Calculated properties

[LDA on r2SCAN+rVV10 geometries] Sc impurity replacing Hf at the 180° DW on (010) in the polar o-phase (Pca2_1) of HfO2, defect of charge -1 at (0, 0, 0) in paraelectric parent coordinates, one per 53 Å² of wall, tetragonal pattern unreversed, polar layers unshifted, oxygen staying within its cation tetrahedron as the wall advances (remark: not checked against measurements; uncorrected for its images' field, which can attract the wall; may be far too low, as this method favours a form midway through the step): domain-wall step barrier through the defect, easier direction = 0.149 eV, activation energy for the domain wall to step through the defect (harder direction) = 0.255 eV
[r2SCAN on r2SCAN+rVV10 geometries] polar orthorhombic Pca2₁ ZrO2 with Al on an Zr site paired with a vacant O site at the 180° domain wall on (010), tetragonal distortion in antiphase across a Pbca-like boundary, polar layers not offset, net charge +1, pair at nonpolar parent coordinates (0, 0, 0) and (-0.25, -0.25, -0.25), O site of coordination number 3, 54 Å² of boundary per pair, boundary motion with O traversing the cation plane (remark: not checked against measurements; the defect partly reverses its neighbours; the defect changes its form as the wall passes; a layer can be half reversed, so the wall's places are only nominal; a lower form, in which an atom hops or much of the host moves, isn't counted; uncorrected for its images' field, which can attract the wall): domain-wall step barrier through the defect, easier direction = 0.453 eV, activation energy for the domain wall to step through the defect (harder direction) = 0.591 eV, overall energy barrier for the domain wall to pass the defect, easier direction = 1.061 eV, overall migration barrier of the domain wall past the defect in the harder direction = 1.437 eV